Calculated properties

1. Sr$_{2}$SeBr$_{2}$ (P$\bar{3}$m1): DD-RSH-CAM with spin-orbit coupling calculated E$_{gap}$ 5.4 eV
2. Mn$_{10}$Sn$_{3}$Ge$_{3}$ (P$\bar{6}$2m): r2SCAN meta-GGA compression modulus 51 GPa
3. B2 HfRu: r2SCAN meta-GGA net spin moment 0.0 μ_B/atom
4. Na$_{2}$SnSe$_{3}$(010) (Cc): r2SCAN+rVV10 (remark: perhaps lowered by a distortion) specific surface energy 0.4 J/m²
5. joséite-A (Bi$_{4}$TeS$_{2}$): rev-vdW-DF2 net spin moment 0.0 μ_B/atom
6. Ni$_{5}$Pt$_{2}$ (C2/m): r2SCAN meta-GGA formation energy from the elements -0.1 eV/atom
7. MgAgAl(010) (Amm2): r2SCAN meta-GGA specific surface energy 1.0 J/m²
8. Sn8IrW7O32 (P1), (010) surface: r2SCAN meta-GGA specific surface energy 0.4 J/m²
9. α-BaZn$_{2}$As$_{2}$ (Pnma): r2SCAN+rVV10 density ρ 6.09 g/cm3, formation energy with respect to competing phases -121 meV atom⁻¹, E$_{coh}$ per atom 3.18 eV/atom
10. BaAg$_{4}$ (C2/m): r2SCAN meta-GGA average volume per atom 25 Å3/atom
11. pyrochlore La$_{2}$Ir$_{2}$O$_{7}$: r2SCAN meta-GGA density ρ 8.90 g/cm3, formation energy with respect to competing phases 22 meV atom⁻¹, E$_{coh}$ per atom 6.02 eV/atom, density of states at the Fermi energy 0.38 per eV per atom
12. Sr$_{6}$CdZr(BO$_{3}$)$_{6}$ (R$\bar{3}$): G0W0@r2SCAN calculated electronic energy gap E$_{g}$ in the G0W0 approximation 7.01 eV
13. AgIn4AlSe8 (P2): r2SCAN+rVV10 average volume per atom 27 Å3/atom
14. MgCd3Te4 (Amm2): HSE06 hybrid DFT calculated E$_{gap}$ 1.9 eV
15. Mo3Al2C (P4132): r2SCAN meta-GGA average volume per atom 13 Å3/atom
16. KSnAs (P63mc): r2SCAN+rVV10 density ρ 4.16 g/cm3, formation energy with respect to competing phases -36 meV atom⁻¹, E$_{coh}$ per atom 2.99 eV/atom
17. Dy2TlN (P63/mmc, hexagonal): r2SCAN meta-GGA density ρ 10.71 g/cm3, formation energy with respect to competing phases 51 meV atom⁻¹, density of states at the Fermi energy 0.50 per eV per atom
18. TcIr7 (Fm-3m): r2SCAN meta-GGA net spin moment 0.0 μ_B/atom
19. Cu2HgO4 (I41/a): r2SCAN meta-GGA compression modulus 142 GPa
20. Cs$_{2}$Mo$_{3}$O$_{10}$(110) (C2/c): r2SCAN meta-GGA E$_{vac}$ − E$_{VBM}$ 6.9 eV
21. Mg$_{2}$Rh$_{3}$In(100) (Cmmm), slab: large: RPBE RPBE adsorption energy of CO -2.04 eV
22. MgHf$_{2}$O$_{5}$ (Cmcm): HSE06 hybrid DFT electron complexity factor (HSE06) 1, m$_{e}$* (HSE06, lightest direction) 0.47 m_e, effective mass m* of electrons along the axis of largest mass from the HSE06 hybrid functional 0.52 m_e, smallest HSE06 direct gap between the first and second conduction bands near the band edge 0.37 eV, assured electron complexity factor (HSE06) 1, assured electron density-of-states effective mass (HSE06) 0.49 m_e
23. TlTiWO$_{5}$F(011) (Ima2): r2SCAN meta-GGA specific surface energy 0.7 J/m²
24. HfTaN2 (Pbcm), dilute O solute: r2SCAN meta-GGA E$_{sol}$(O_N) -3.57 eV, heat of solution of oxygen on the nitrogen sublattice at the solubility limit 1.38 eV, volume change per O atom substituting for N 0.4 Å3